Calculated properties

compound & symmetry & case & method & remark & result \\
\hline
YbRu2Si2 & I4/mmm & neutral Yb vacancy, 25-atom cell, from the pure elements & revTPSS & doubtful: it includes the strain energy of another functional's geometry & formation energy 4.80 eV \\
Sc2HfZn6 & P6/mmm & (10-10) face, d_slab = 19.3 Å & r²SCAN & - & density of states within about 0.2 eV of the Fermi level 0.746 states/eV per atom \\
cuprite red copper oxide & - & point defect Rh_Cu, 1 of 16 replaced & PET-OMAD-S+D3(BJ) (machine-learned potential) & - & substitution energy 0.96 eV \\
Fe2PtPdNi2 & P4/mmm & (101) surface, 10.2 Å film & r²SCAN & - & surface energy 2.02 J/m² \\